Calculated properties

* c-silicon, N–C defect pair (Nᵢ–C_Si), charge -1, Cs symmetry, local vibrational mode: the 3rd highest of 5: HSE06 at r2SCAN's lattice ω_harm (64-site cell, 1 k-point) 664 cm-1
* (101) surface of α-cristobalite SiO₂ with 4.9 Q³ silanols/nm², band of the O-H stretch of hydrogen-bonded OH bonded to Si (the lower in wavenumber of 2 such; one mode per cell) at the reacting site after the step O-H* + HfCp(NMe2)3 → O-Hf(C5H5)(NMe2)2* + HNMe2, 1.6 nm² cell: r2SCAN+rVV10 (remark: such values missed their lab check in r2SCAN+rVV10; the product may have lower forms) vibrational frequency in the harmonic approximation 2596 cm-1, vibrational wavenumber in the harmonic approximation with hydrogen exchanged for deuterium 1914 cm-1
* H-covered 3C-SiC(001)-2×1, band of the Si-H stretch of SiH bonded to two C and Si (2 modes per cell) at the reacting site before the step CH3(g) + H* → CH4(g) (at a surface Si atom), 1.5 nm² cell: rev-vdW-DF2 mean harmonic wavenumber weighted by IR intensity 2123 cm-1
* hydroxylated m-HfO₂(-111) with 2.3 terminal and 2.3 bridging OH groups per nm², band of the antisymmetric C-H stretch of CH3 bonded to N (the higher in wavenumber of 2 such; 2 modes per cell) at the reacting site after the step O-H* + SiMe2(NMe2)2 → O-SiMe2(NMe2)* + HNMe2, 1.3 nm² cell: r2SCAN+rVV10 (remark: such values missed their lab check in r2SCAN+rVV10; the product may have lower forms) mean harmonic wavenumber weighted by IR intensity 3130 cm-1, anharmonicity-corrected wavenumber (Morse model) 3004 cm-1, vibrational wavenumber in the harmonic approximation with hydrogen exchanged for deuterium 2319 cm-1
* (2×1) phase of H-covered Ge(001), band of the bend of H bonded to two Ge (mixed with the bend of GeH bonded to two Ge; the lower in wavenumber of 2 such; one mode per cell) at the reacting site after the step H* + H* → H2(g) (with both atoms from the first of two neighbouring top atoms that aren't dimerised (GeH-H and GeH-H); each site atom also has an outer H), 2.6 nm² cell: rev-vdW-DF2 (remark: the product may have lower forms) vibrational frequency in the harmonic approximation 501 cm-1
* wurtzite gallium nitride (P6₃mc, hexagonal), H–Mn defect pair (Hᵢ–Mn_Ga), charge +1, Cs symmetry, local vibrational mode: the 4th highest of 4, mostly of atoms other than the defect's H, in a phonon gap: DFT (r2SCAN) (remark: its lab check passed, but had no case like this) vibrational frequency in the harmonic approximation 478 cm-1, harmonic LVM frequency ω after D-for-H substitution at the defect 453 cm-1, ν̃_harm (¹⁴N → ¹⁵N at an N 1.02 Å from the defect H) 468 cm-1
* β-Si3N4(0001) with 6.0 NH2 and 6.0 NH per nm², band of the scissor of NH2 bonded to Si (2 modes per cell) at the reacting site before the step N-H* + SiH3(NiPr2) → N-SiH3* + HNiPr2, 1.5 nm² cell: DFT (PBEsol) (remark: such values missed their lab check in r2SCAN+rVV10) mean harmonic wavenumber weighted by IR intensity 1441 cm-1
* HfZrO4 (Pc), Y on Zr's site next to interstitial H, polar orthorhombic phase, Hf and Zr in alternate (001) planes, charge 0, C1 symmetry, local vibrational mode: the 3rd highest of 3, a bend or wag of H across its bond to O: RPBE at r2SCAN's lattice (remark: may lie within the host's longitudinal optical band) vibrational frequency in the harmonic approximation 802 cm-1
* clean Si0.5Ge0.5(001)-2×1, band of the Si-H stretch of SiH bonded to two Ge and Si (one mode per cell) at the reacting site after the step SiH2Cl2(g) → SiHCl2* + H* (at the two atoms of one dimer (bare Si and bare Si)), 2.5 nm² cell: rev-vdW-DF2 (remark: the product may have lower forms) vibrational frequency in the harmonic approximation 2077 cm-1
* zircon-type ZrSiO₄, H–F defect pair (Hᵢ–F_O), charge -1, C1 symmetry, local vibrational mode: the highest of 4, mainly a stretch of Si-H: RPBE at r2SCAN's lattice vibrational frequency in the harmonic approximation 2224 cm-1
* clean Si0.25Ge0.75(001)-2×1, band of the Si-H stretch of SiH bonded to two Ge and Si (one mode per cell) at the reacting site after the step GeH4(g) → GeH3* + H* (at the two atoms of one dimer (bare Si and bare Si)), 2.5 nm² cell: r2SCAN+rVV10 (remark: the product may have lower forms) vibrational frequency in the harmonic approximation 2152 cm-1, anharmonicity-corrected wavenumber (Morse model) 2072 cm-1, vibrational wavenumber in the harmonic approximation with hydrogen exchanged for deuterium 1548 cm-1
* surface-hydroxylated α-Al₂O₃(0001) with bridge-bonded OH at an areal density of 15.3 nm⁻², band of the O-H stretch of OH bonded to two Al (the lower in wavenumber of 2 such; 2 modes per cell) at the reacting site before the step O-H* + Hf(OMe)4 → O-Hf(OMe)3* + MeOH, 1.4 nm² cell: DFT (PBEsol) (remark: such values missed their lab check in r2SCAN+rVV10) mean harmonic wavenumber weighted by IR intensity 3674 cm-1